Computed values

With OFR2, we obtain for a MgAg3Ga3(0001) slab (No. 148) (10.4 Å film) (remark: doubtful) a density of states within about 0.2 eV of the Fermi energy of 0.333 states/eV per atom.

With r2SCAN, we obtain for scandium incorporated on the niobium sublattice (Sc_Nb) in TiTaNb2Co8 (No. 115) (1 in 4) (remark: doubtful) a M_tot per cell of 20.7 μ_B.

With r2SCAN+rVV10, we obtain for a La3Cu4P4O2(101) slab (No. 139) (7.9 Å film) (remark: doubtful: it includes the strain energy of another functional's geometry) a surface energy γ of 1.24 J m-2.

Calculations on Ga substituting for In in CuInSn2 (P4/mmm) (12.5% Ga) with r2SCAN yield an a-axis lattice constant of 3.237 Å, a cell length c of 8.593 Å, an average bond length at the dopant site (12 nearest neighbors) of 3.336 Å and a relative change in mean atomic volume of -1.157 %.